First-principles data

## WMoGeSi3 [Amm2, no. 38], (010) surface, 4.6 Å slab
PBE results
remark: doubtful: it includes the strain energy of another functional's geometry
surface energy σ: 2.02 J m⁻²

## MgHg2 intermetallic [C2/m, no. 12], (001) surface, 20.3 Å slab
PBEsol results
remark: doubtful: the cells may differ in a second way, such as a distortion that only some of them made, so their differences needn't come from the stated change
surface energy σ: 0.69 J m⁻²

## scheelite-type LuVO4, (001) surface, 11.0 Å slab
PET-MAD-S 1.6 (machine-learned potential) results
surface energy σ: 0.81 J m⁻²

## Zr2BC [R-3m, no. 166], (10-10) surface, 3.9 Å slab
PET-OMat-S (machine-learned potential) results
surface energy σ: 2.52 J m⁻²